Simulation summary

Crystal	Space group	System	Method	Result
Bi24V2O41	P222	-	DFT (r2SCAN)	binding energy of a hydrogen-like donor 8.5 meV; orbital radius of a hydrogen-like donor 16.9 Å; static permittivity that screens a point charge 47.8
Ge3Si	P-4m2	-	r2SCAN+rVV10	bulk modulus 80 GPa
Rb2Sn2O3	R-3m	(10-17) surface	DFT (r2SCAN)	surface energy 0.42 J/m2
MgIn2SnAs4	I-42m	-	hybrid DFT (HSE06)	calculated band gap 0.92 eV
Ti9N10	Cmmm	-	DFT (r2SCAN)	density 5.09 g/cm³; energy above competing phases 36 meV/atom; cohesive energy 6.58 eV/atom; states at Fermi level 0.33 per eV per atom
Mg8Hg7RuSe8S8	Cm	-	r2SCAN+rVV10	formation energy -0.81 eV/atom
Hf3Nb2Sb3	C2/m	-	DFT (r2SCAN)	bulk modulus 142 GPa
MgV3O8	P21/c	-	r2SCAN+U	formation energy -2.52 eV/atom